We ran r²SCAN on hexagonal MoAl in P63/mmc (constrained to the TaAl lattice) and found that its average distance from each atom to its closest neighbor is 2.857 Å and its mean distance d_avg of the 12 nearest atoms from the Mo site is 2.890 Å.
When orthorhombic Ti3NiN in Cmcm (constrained to the Zr3NiN lattice) is calculated with r²SCAN, the average distance from each atom to its closest neighbor is 2.314 Å and the mean distance d_avg of the 2 nearest atoms from the Ti site is 2.229 Å.
When hexagonal YAu5 in P6/mmm (constrained to the YZn5 lattice) is calculated with r²SCAN, the average distance from each atom to its closest neighbor is 2.644 Å and the mean radius of the first coordination shell around the gold site is 2.588 Å.
We ran r²SCAN on trigonal Li2GeF6 in P-31m (constrained to the Li2PbF6 lattice) and found that its average distance from each atom to its closest neighbor is 1.907 Å and its mean distance d_avg of the 6 nearest atoms from the Ge site is 1.835 Å.
We ran r²SCAN on orthorhombic In2AlBAs4 in Amm2 (constrained to the In2AlBP4 lattice) and found that its average distance from each atom to its closest neighbor is 2.250 Å and its mean radius of the first coordination shell around the arsenic site is 2.268 Å.
We ran r²SCAN on rhombohedral Ni3C (+2% [11-20] uniaxial strain, lateral dimensions fixed) and found that its average distance from each atom to its closest neighbor is 1.872 Å, its shortest bond length from Ni to its first coordination sphere is 1.869 Å and its largest Ni–ligand distance in the first coordination shell is 1.881 Å.
When HfS in P63/mmc (on the lattice of TiS) is calculated with PBEsol, the average distance from each atom to its closest neighbor is 2.448 Å and the mean distance d_avg of the 6 nearest atoms from the Hf site is 2.448 Å.
We ran r²SCAN on rhombohedral V5Mo2 in R-3m (constrained to the Nb5Mo2 lattice) and found that its average distance from each atom to its closest neighbor is 2.716 Å and its mean radius of the first coordination shell around the vanadium site is 2.951 Å.